a-InGaZnO4 obtained at a quenching rate of 3 K ps⁻¹, O atom (bonded to 2 In, 1 Ga and 1 Zn; 2.51 Å from the defect) at an O vacancy holding two H (charge 0; as two H on metals; the missing O was bonded to 2 In, 1 Ga and 1 Zn; nearest metals Ga at 1.7 Å, Zn at 2.0 Å, In at 2.2 Å, In at 2.6 Å and Zn at 3.3 Å)
functional: r2SCAN
remark: not checked against measurements; a learned potential made the glass; with the core hole its sign may differ
initial-state O 1s core-level binding energy shift relative to the O average in the defect-free film: 0.28 eV
initial-state O 1s core-level binding energy shift relative to the same atom in the defect-free structure: 0.08 eV